Co5GaS8 (F-43m) | DFT (r2SCAN) | average Bader charge of Co: 0.80 e | average Bader charge of Ga: 1.25 e | average Bader charge of S: -0.66 e
Pt3Sn2Sb (Cmcm) | DFT (r2SCAN) | average Bader charge of Pt: -0.85 e | average Bader charge of Sn: 0.92 e | average Bader charge of Sb: 0.70 e
C<sub>11</sub>H<sub>10</sub>BrN<sub>3</sub>O (P-1, No. 2) | r2SCAN+rVV10 | average Bader charge of C: 0.19 e | average Bader charge of H: 0.08 e | average Bader charge of O: -1.20 e | average Bader charge of N: -0.55 e | average Bader charge of Br: -0.08 e
MgZr3N (Cmcm) | DFT (r2SCAN) | average Bader charge of Mg: 1.17 e | average Bader charge of Zr: 0.32 e | average Bader charge of N: -2.13 e
YHCl<sub>2</sub> (P6<sub>3</sub>/mmc, No. 194) | r2SCAN+rVV10 | average Bader charge of Y: 2.07 e | average Bader charge of H: -0.63 e | average Bader charge of Cl: -0.72 e
Li<sub>2</sub>MnVP<sub>2</sub>O<sub>10</sub>H<sub>2</sub> (P-1, No. 2) | r2SCAN+U | average Bader charge of Li: 0.91 e | average Bader charge of Mn: 1.91 e | average Bader charge of V: 2.07 e | average Bader charge of H: 0.62 e | average Bader charge of P: 3.88 e | average Bader charge of O: -1.48 e
FePdO4 (I41md) | r2SCAN+U | average Bader charge of Fe: 2.00 e | average Bader charge of Pd: 1.60 e | average Bader charge of O: -0.90 e
Re<sub>2</sub>Yb (P6<sub>3</sub>/mmc, No. 194) | DFT (r2SCAN) | average Bader charge of Yb: 1.38 e | average Bader charge of Re: -0.69 e
Mn<sub>2</sub>ScYSi<sub>2</sub>C (Cm, No. 8) | DFT (r2SCAN) | average Bader charge of Y: 1.71 e | average Bader charge of Sc: 1.64 e | average Bader charge of Mn: 0.32 e | average Bader charge of Si: -1.11 e | average Bader charge of C: -1.75 e
AlPd<sub>2</sub>Mg<sub>3</sub>La<sub>2</sub> (Cm, No. 8) | DFT (r2SCAN) | average Bader charge of La: 1.21 e | average Bader charge of Mg: 1.07 e | average Bader charge of Pd: -2.84 e | average Bader charge of Al: 0.04 e
Sn<sub>2</sub>FeCaO<sub>6</sub> (P4<sub>2</sub>/nmc, No. 137) | r2SCAN+U | average Bader charge of Ca: 1.61 e | average Bader charge of Fe: 1.44 e | average Bader charge of Sn: 2.58 e | average Bader charge of O: -1.37 e
CoThSiC (P4/nmm, No. 129) | DFT (r2SCAN) | average Bader charge of Th: 2.09 e | average Bader charge of Co: -0.64 e | average Bader charge of Si: 0.82 e | average Bader charge of C: -2.28 e
AlIn<sub>3</sub>Y<sub>3</sub> (C2/m, No. 12) | DFT (r2SCAN) | average Bader charge of Y: 1.53 e | average Bader charge of In: -1.50 e | average Bader charge of Al: -0.10 e
CuSrBaGeSi<sub>2</sub> (Fmmm, No. 69) | DFT (r2SCAN) | average Bader charge of Ba: 1.21 e | average Bader charge of Sr: 1.40 e | average Bader charge of Cu: -0.42 e | average Bader charge of Ge: -0.92 e | average Bader charge of Si: -0.63 e
CrVMoO7 (P-1) | r2SCAN+U | average Bader charge of Cr: 1.99 e | average Bader charge of V: 2.32 e | average Bader charge of Mo: 2.79 e | average Bader charge of O: -1.01 e
LaNiCu11 (C2/m) | DFT (r2SCAN) | average Bader charge of La: 1.54 e | average Bader charge of Ni: -0.25 e | average Bader charge of Cu: -0.12 e
ScCe<sub>2</sub>Li<sub>3</sub>Se<sub>6</sub> (C2/m, No. 12) | DFT (r2SCAN) | average Bader charge of Li: 0.91 e | average Bader charge of Ce: 1.79 e | average Bader charge of Sc: 1.82 e | average Bader charge of Se: -1.36 e
MgZr4Te8 (C2/m) | r2SCAN+rVV10 | average Bader charge of Mg: 1.64 e | average Bader charge of Zr: 1.70 e | average Bader charge of Te: -1.05 e
Na3Sc2NpS6 (C2/m) | DFT (r2SCAN) | average Bader charge of Na: 0.86 e | average Bader charge of Sc: 1.88 e | average Bader charge of Np: 1.89 e | average Bader charge of S: -1.37 e
Au<sub>8</sub>Cu<sub>2</sub>Pt (C2/m, No. 12) | DFT (r2SCAN) | average Bader charge of Pt: -0.13 e | average Bader charge of Cu: 0.42 e | average Bader charge of Au: -0.09 e
rhombohedral B<sub>13</sub>C<sub>2</sub> | DFT (r2SCAN) | average Bader charge of B: 0.41 e | average Bader charge of C: -2.64 e
C6H4N4O2Zn (P212121) | r2SCAN+rVV10 | average Bader charge of Zn: 1.34 e | average Bader charge of C: 0.47 e | average Bader charge of O: -1.27 e | average Bader charge of N: -0.51 e | average Bader charge of H: 0.11 e
BiGdSr<sub>4</sub>O<sub>8</sub> (P2/m, No. 10) | DFT (r2SCAN) | average Bader charge of Sr: 1.57 e | average Bader charge of Gd: 2.08 e | average Bader charge of Bi: 2.45 e | average Bader charge of O: -1.35 e
Hf9Ni11 (I4/m) | DFT (r2SCAN) | average Bader charge of Hf: 1.51 e | average Bader charge of Ni: -1.23 e